Computed values

With HSE06@PBE, we obtain for a (0001)-oriented yttria surface (R-3c) (5.1 Å thick layer) an ionization potential of 4.56 eV.

Calculations on a (100)-oriented ordered AlP<sub>0.4</sub>As<sub>0.6</sub> surface (I-4m2) (5.9 Å thick layer) with WC yield an ionization potential of 5.27 eV.

With HSE06@PBE, we obtain for a 2D sheet of ordered Zn<sub>0.25</sub>Cd<sub>0.75</sub>Se (I-42m) (3-layer stack) an ionization potential of 6.32 eV.

With DFT (LDA), we obtain for a sheet of AlCl3 (C2/m) (1 layer) an ionization potential of 8.07 eV.